Computed values

crystal & symmetry & system & functional & remark & relative energy ΔE with respect to the preferred site at the step [eV] \\
\hline
Cu & Fm-3m & atomic oxygen adsorbed on the (111) surface, unreconstructed, with the A step (close-packed, with a square microfacet), on the vicinal (557) surface with terraces 12.4 Å wide, one O per 7.6 Å of step, with O at the step, in an fcc hollow, bonded to 2 Cu of the step's foot and 1 Cu of the terrace & PBEsol & not checked against measurements; on a coarse k-mesh; may be a saddle & 0.41 \\
Ru & P6_3/mmc & atomic oxygen adsorbed on the (0001) surface, unreconstructed, with the B step (close-packed, with a triangular microfacet), on the vicinal (01-19) surface with terraces 10.5 Å wide on average, between A and B steps in turn, one O per 8.1 Å of step, with O at the step, bonded to 1 Ru of the step's edge & PBEsol & not checked against measurements; on a coarse k-mesh; may be a saddle & 1.03 \\